Simulation summary

CdCu2 in #139 / AM05 / electronic DOS in a window of about ±0.2 eV centered on the Fermi energy 0.290 states/eV per atom / mean Fermi velocity ⟨v_F⟩ 10.95 10⁵ m/s
PdNiGeSi in #31, (100) biaxial strain, ε = -1% / DFT-r2SCAN / electronic DOS in a window of about ±0.2 eV centered on the Fermi energy 0.303 states/eV per atom / E_strain 0.330 meV per atom / mean biaxial stress (tension positive) -0.170 GPa